First-principles data

Calculations on an O atom (bonded to 1 Ga and 2 Zn; 3.65 Å from the defect) at interstitial H (charge -1; as a hydroxyl; nearest metals Zn at 2.5 Å, Ga at 2.6 Å, Ga at 2.6 Å, Zn at 2.7 Å and Zn at 2.9 Å) in amorphous Ga-Zn mixed oxide with a molar Ga-to-Zn ratio of 1:1 with r2SCAN meta-GGA (remark: such values missed their lab check; a learned potential made the glass; metals trap two of the electrons) yield a quadrupole coupling C_Q of ¹⁷O of 5.29 MHz and a field-gradient asymmetry η of 0.23.
With LAK on r2SCAN geometries, we obtain for an O atom (bonded to 2 In and 2 Ga; to 1 In and 2 Ga without the defect; 2.36 Å from the defect) at an O vacancy holding one H (charge -1; as H on metal; the missing O was bonded to 3 In and 1 Ga; nearest metals In at 1.9 Å, Ga at 2.1 Å, In at 2.1 Å, In at 2.6 Å and In at 3.3 Å) in amorphous In-Ga mixed oxide with a molar In-to-Ga ratio of 2:1 (remark: such values missed their lab check; a learned potential made the glass; the structure isn't a minimum in HSE06; it may ionize in a larger cell; metals trap two of the electrons, and in HSE06 such forms are almost never as stable as charge +1) a quadrupole coupling C_Q of ¹⁷O of 2.01 MHz.
With LAK on r2SCAN geometries, we obtain for an O atom (bonded to 3 In and 1 Zn; 2.94 Å from the defect) at interstitial H (charge -1; as a hydroxyl; nearest metals Zn at 2.4 Å, Zn at 2.4 Å, Zn at 2.5 Å, In at 2.5 Å and In at 3.1 Å) in amorphous In-Zn oxide (In:Zn = 5:1) (remark: such values missed their lab check; a learned potential made the glass; metals trap two of the electrons, and in HSE06 such forms are almost never as stable as charge +1; includes a lasting rearrangement of the glass) a quadrupole coupling C_Q of ¹⁷O of -3.16 MHz.
Calculations on an O atom (bonded to 3 In and 1 Ga; 4.00 Å from the defect) at interstitial H (charge -1; as a hydroxyl; nearest metals Ga at 2.6 Å, Ga at 2.6 Å, Ga at 2.8 Å, Ga at 3.4 Å and Zn at 3.4 Å) in In-Ga-Zn oxide (amorphous, 2:3:1 metal atomic ratio) with r2SCAN meta-GGA (remark: such values missed their lab check; a learned potential made the glass; it may ionize in a larger cell; metals trap two of the electrons, and in HSE06 such forms are almost never as stable as charge +1; the sign means little, as η is near 1) yield a quadrupole coupling C_Q of ¹⁷O of 2.68 MHz and a field-gradient asymmetry η of 0.94.
With LAK on r2SCAN geometries, we obtain for an O atom (bonded to 1 In and 2 Ga at 1.90 to 2.07 Å) in amorphous In-Ga mixed oxide with a molar In-to-Ga ratio of 1:2 (non-defective cell, melt-quench realization 8) (remark: such values missed their lab check; a learned potential made the glass) a quadrupole coupling C_Q of ¹⁷O of 3.93 MHz.
Calculations on an O atom (bonded to 4 In; 2.73 Å from the defect) at an O vacancy holding one H (charge -1; as H on metal; the missing O was bonded to 3 In and 1 Zn; nearest metals In at 1.6 Å, In at 2.0 Å, Zn at 2.1 Å, In at 2.7 Å and In at 3.4 Å) in In-Ga-Zn oxide (amorphous, 5:1:3 metal atomic ratio) with HSE06 on r2SCAN geometries (remark: such values missed their lab check; a learned potential made the glass; it may ionize in a larger cell; metals trap two of the electrons, and in HSE06 such forms are almost never as stable as charge +1) yield a quadrupole coupling C_Q of ¹⁷O of 1.34 MHz.
With LAK on r2SCAN geometries, we obtain for an O atom (bonded to 4 Zn; 3.99 Å from the defect) at interstitial H (charge -1; as a hydroxyl; nearest metals Zn at 2.4 Å, Zn at 2.6 Å, Zn at 2.7 Å, Zn at 2.9 Å and Zn at 3.0 Å) in amorphous In-Zn oxide (In:Zn = 1:5) (remark: such values missed their lab check; a learned potential made the glass; it may ionize in a larger cell; metals trap two of the electrons, and in HSE06 such forms are almost never as stable as charge +1) a quadrupole coupling C_Q of ¹⁷O of -1.76 MHz.
Calculations on an O atom (bonded to 2 In and 1 Zn; to 3 In and 1 Zn without the defect; 3.85 Å from the defect) at an O vacancy (charge 0; the missing O was bonded to 3 In; nearest metals In at 2.1 Å, In at 2.2 Å, In at 2.8 Å, In at 3.6 Å and In at 3.6 Å) in In-Ga-Zn oxide (amorphous, 10:1:1 metal atomic ratio) with LAK on r2SCAN geometries (remark: such values missed their lab check; a learned potential made the glass; it may ionize in a larger cell; includes a lasting rearrangement of the glass) yield a quadrupole coupling C_Q of ¹⁷O of 3.74 MHz.
Calculations on an O atom (bonded to 4 In; to 3 In without the defect; 3.79 Å from the defect) at interstitial H (charge +1; as a hydroxyl; nearest metals Zn at 2.3 Å, Ga at 2.5 Å, In at 2.6 Å, In at 3.4 Å and In at 3.4 Å) in amorphous In-Ga-Zn oxide (In:Ga:Zn = 4:1:1) with LAK on r2SCAN geometries (remark: such values missed their lab check; a learned potential made the glass; includes a lasting rearrangement of the glass) yield a quadrupole coupling C_Q of ¹⁷O of 1.66 MHz.
With LAK on r2SCAN geometries, we obtain for an O atom (bonded to 3 In; 2.74 Å from the defect) at an O vacancy (charge +2; the missing O was bonded to 2 In and 2 Ga; nearest metals Ga at 2.0 Å, Ga at 2.1 Å, In at 2.4 Å, In at 2.5 Å and Ga at 3.2 Å) in amorphous In-Ga mixed oxide with a molar In-to-Ga ratio of 1:1 (remark: such values missed their lab check; a learned potential made the glass) a quadrupole coupling C_Q of ¹⁷O of 3.97 MHz.
With LAK on r2SCAN geometries, we obtain for an O atom (bonded to 3 Ga at 1.82 to 1.93 Å) (the 2nd highest in coupling of 3 such) in amorphous form of Ga2O3 (non-defective cell, melt-quench realization 5) (remark: such values missed their lab check; a learned potential made the glass) a quadrupole coupling C_Q of ¹⁷O of 5.04 MHz.
With LAK on r2SCAN geometries, we obtain for an O atom (neighbours Zn at 1.93 Å (which has 5 O), Zn at 1.95 Å (4 O), Ga at 2.05 Å (5 O), In at 2.47 Å (4 O); 3.47 Å from the defect) at an O vacancy (charge 0; the missing O was bonded to 1 In, 1 Ga and 1 Zn; nearest metals Ga at 1.5 Å, In at 1.8 Å, Zn at 2.5 Å, Ga at 3.3 Å and Ga at 3.5 Å) in In-Ga-Zn oxide (amorphous, 1:4:1 metal atomic ratio) (remark: such values missed their lab check; a learned potential made the glass) a quadrupole coupling C_Q of ¹⁷O of -2.38 MHz and a field-gradient asymmetry η of 0.77.
Calculations on an O atom (bonded to 1 In, 1 Ga and 1 Zn; 3.05 Å from the defect) at an O vacancy holding one H (charge +1; as H on metal; the missing O was bonded to 1 In and 2 Ga; nearest metals Ga at 1.8 Å, In at 2.3 Å, Zn at 2.8 Å, Zn at 2.8 Å and Zn at 3.1 Å) in In-Ga-Zn oxide (amorphous, 1:2:1 metal atomic ratio) with LAK on r2SCAN geometries (remark: such values missed their lab check; a learned potential made the glass) yield a quadrupole coupling C_Q of ¹⁷O of 5.01 MHz.
Calculations on an O atom (bonded to 2 Ga and 1 Zn; 2.93 Å from the defect) at interstitial H (charge -1; as H on metal; nearest metals Zn at 1.6 Å, Zn at 1.8 Å, Ga at 2.5 Å, Zn at 3.1 Å and Zn at 3.3 Å) in In-Ga-Zn oxide (amorphous, 1:3:6 metal atomic ratio) with LAK on r2SCAN geometries (remark: such values missed their lab check; a learned potential made the glass; usually not the lowest form at this charge) yield a quadrupole coupling C_Q of ¹⁷O of 4.38 MHz.
With LAK on r2SCAN geometries, we obtain for an O atom (bonded to 2 In and 1 Ga; 3.82 Å from the defect) at interstitial H (charge -1; as H on metal; nearest metals Zn at 1.6 Å, In at 1.9 Å, In at 3.0 Å, In at 3.4 Å and In at 3.5 Å) in In-Ga-Zn oxide (amorphous, 3:1:1 metal atomic ratio) (remark: such values missed their lab check; a learned potential made the glass; usually not the lowest form at this charge) a quadrupole coupling C_Q of ¹⁷O of 4.44 MHz.
Calculations on an O atom (bonded to 3 In and 1 Zn; 2.84 Å from the defect) at interstitial H (charge -1; as H on metal; nearest metals Zn at 1.6 Å, Zn at 1.8 Å, Zn at 2.9 Å, In at 2.9 Å and In at 3.1 Å) in amorphous In-Zn oxide (In:Zn = 2:1) with LAK on r2SCAN geometries (remark: such values missed their lab check; a learned potential made the glass; usually not the lowest form at this charge) yield a quadrupole coupling C_Q of ¹⁷O of -3.08 MHz.